Computed values

Formula	Case	Method	Remark	Gibbs energy of the fourth transition state relative to the separated reactants (H transfer, 25 °C) [kJ/mol]	Gibbs energy of the fourth intermediate relative to the separated reactants (adduct, 25 °C) [kJ/mol]	Gibbs energy of the fifth transition state relative to the separated reactants (H transfer, 25 °C) [kJ/mol]	Gibbs energy of the fifth intermediate relative to the separated reactants (adduct, 25 °C) [kJ/mol]	Gibbs energy of the sixth transition state relative to the separated reactants (Si-N breaks, 25 °C) [kJ/mol]
the aqueous cleavage of the Si-N bond of Si(NH2)2F-NHSiH3 (a cluster model of silicon nitride) by HF2⁻ with NH4⁺	3 further explicit waters, etchant at 1 mol/L, its parts already together, associative path	r²SCAN-D4/SMD//B3LYP-D4	this method missed its lab check	-61.6	-75.8	-42.9	-64.6	-38.7